Calculated properties

Crystal; Symmetry; Case; Theory; Au magnetic moment [Bohr magnetons]
Ni; Fm-3m; solute Au on the (111) surface, unreconstructed, with the A step (close-packed, with a square microfacet), on the vicinal (557) surface with terraces 12.0 Å wide, one Au per 7.3 Å of step, with Au as an adatom on the terrace, in an fcc hollow; r2SCAN+rVV10 on rescaled PBEsol geometries; 0.1